{"formula": "B27 TiSi", "case": "germanium-for-silicon substitution (Ge_Si), 1 out of 16", "xc": "DFT (r2SCAN)", "density of states N(E) averaged over approximately EF ± 0.4 eV [states/eV per atom]": 0.382}
{"formula": "CdCl2-type CdBr₂", "sg": "R-3m", "case": "sheet, 1L nanosheet", "xc": "PET-MAD-S 1.6+D3(BJ) (machine-learned potential)", "ΔHf [eV per atom]": -1.17}